| Formula | Space group | Theory | Remark | Result |
|---|---|---|---|---|
| Li2Ce2Ge3 | Cmcm | r2SCAN | - | d_NN(Ge–Ge) 2.49 Å; nearest-neighbour Li–Ge distance 2.59 Å; nearest-neighbour Li–Ce distance 3.13 Å; nearest-neighbour Ce–Ge distance 3.16 Å |
| Hf₃Zr₅N₈ (hafnium zirconium nitride) | R-3m | r2SCAN | - | electronic density of states at the Fermi level N(E_F) 0.30 per eV per atom |
| Zr-Pd-Sn compound Zr₂Pd₂Sn | P4/mbm | r2SCAN | metallic, and in good metals electrons carry most of the heat | B/G ratio 2.96; longitudinal elastic wave velocity (v_l) 4.84 km s⁻¹; transverse sound velocity 2.34 km s⁻¹; v_m 2.63 km s⁻¹; T_D 291 K; minimum lattice thermal conductivity 0.74 W/m-K |
| GdOs₂Si₂ (gadolinium osmium silicide) | I4/mmm | r2SCAN | - | interband imaginary permittivity ε″ at 3 eV 10; interband imaginary permittivity ε″ at 5 eV 10 |
| 8H-MnBaO₃ | - | r2SCAN+U | - | mean Bader basin volume V_Bader of Ba 21.9 Å³; mean Bader basin volume V_Bader of Mn 6.6 Å³; mean Bader basin volume V_Bader of O 12.4 Å³ |
| Ni4Au3 | I4/mmm | r2SCAN | metallic, and in good metals electrons carry most of the heat | B/G ratio 4.59; longitudinal elastic wave velocity (v_l) 3.96 km s⁻¹; transverse sound velocity 1.63 km s⁻¹; v_m 1.84 km s⁻¹; T_D 230 K; minimum lattice thermal conductivity 0.70 W/m-K |
| NiTlP₃O₉ | R3 | r2SCAN+U | - | effective mass of holes in the a–b plane 6.6 m0; effective hole mass along the crystallographic c axis 6.8 m0 |
| Ba-Sr-Pd compound BaSrPd₂ | Amm2 | r2SCAN | - | calculated band gap 0.00 eV |
| CuNiV₄O₁₂ (copper nickel vanadium oxide) | C2 | r2SCAN+U | - | elastic modulus c46 -8.0 GPa |
| TlPbCu2F8 | I-4 | HSE06 | - | calculated band gap 0.32 eV |
| KRbTeO₄ | Ama2 | r2SCAN | - | rubidium electric field gradient (V_zz) -5.52 ×10²¹ V/m²; asymmetry parameter η of the Rb EFG tensor 0.86; size of the Rb NMR quadrupolar coupling C_Q 17.8 MHz; frequency of the uppermost Rb NQR line 9.94 MHz; potassium electric field gradient (V_zz) -0.93 ×10²¹ V/m²; asymmetry parameter η of the K EFG tensor 0.96 |
| Sr₃AcV₂O₈ (strontium actinium vanadium oxide) | C2 | r2SCAN+U | - | magnetic moment per atom 0.00 Bohr magnetons per atom |
| C₇H₉N₃O₂ | P-1 | r2SCAN+rVV10 | - | 2p orbital population per N atom (occupied states) 3.5; occupied N 2p band centre relative to the VBM -4.75 eV |
| Sr-Ga-Al compound SrGaAl₃ | I4mm | r2SCAN | - | interband imaginary permittivity ε″ at 0.5 eV 32; interband imaginary permittivity ε″ at 0.75 eV 19; interband imaginary permittivity ε″ at 1 eV 23; interband imaginary permittivity ε″ at 1.25 eV 22; interband imaginary permittivity ε″ at 1.5 eV 21; interband imaginary permittivity ε″ at 2 eV 31 |
| Y4BiPTe2 | P2/m | r2SCAN+rVV10 | - | unscreened free-electron (Drude) plasma energy 3.43 eV; smallest principal value of unscreened ħω_p 3.00 eV; energy of the lowest plasmon mode 15.71 eV; solar absorptivity of the opaque material 63 %; VLT (10 nm film) 50 %; width of the hyperbolic region 0.00 eV |
| Sr₂CoB₁₀ (strontium cobalt boride) | Pbam | r2SCAN | - | electronic density of states at the Fermi level N(E_F) 0.025 per eV per atom |
| K₂CeU₂S₆ (potassium cerium uranium sulfide) | C2/m | r2SCAN+rVV10 | - | modulus of the Ce atomic spin moment with SO coupling 1.01 Bohr magnetons; modulus of the U atomic spin moment with SO coupling 2.12 Bohr magnetons; total spin mag. moment incl. SO coupling 5.75 μB per formula unit |
| YZr₅P₆ (yttrium zirconium phosphide) | C2/m | r2SCAN | - | elastic modulus c46 41.1 GPa |
| Na₆BrCl₅ | C2/m | r2SCAN | - | energy above the hull (EAH) 4 meV/atom; cohesive energy per atom 3.23 eV atom⁻¹; density ρ 2.40 g/cm3 |
| Sr-Ga compound SrGa₂ | Imma | r2SCAN | - | interband imaginary permittivity ε″ at 0.5 eV 25; interband imaginary permittivity ε″ at 0.75 eV 24; interband imaginary permittivity ε″ at 1 eV 23; interband imaginary permittivity ε″ at 1.25 eV 25; interband imaginary permittivity ε″ at 1.5 eV 28; interband imaginary permittivity ε″ at 2 eV 26 |
| K₃AsSe₃ | P2₁3 | r2SCAN+SOC | - | r²SCAN bandgap including SOC 2.38 eV |
| CePuCl₆ (cerium plutonium chloride) | P-6 | r2SCAN+U | - | hole effective density of states (Nv) at 300 K 1.2e+21 cm⁻³; E(VB) − E(VB−1) in the spin channel of the valence-band maximum 0.10 eV; E_VBM − E_VBM(opposite spin) 1.75 eV |
| CuZnBr3 | C2/m | r2SCAN+rVV10 | - | hole eff. mass (b direction) 0.96 m0; hole effective mass at 7 degrees from the direction perpendicular to the bc plane 24 m0 |
| KLaSe₄ (potassium lanthanum selenide) | P4/nbm | r2SCAN+rVV10 | - | Bader partial charge averaged over K sites 0.81 e; Bader partial charge averaged over La sites 1.81 e; Bader partial charge averaged over Se sites -0.66 e |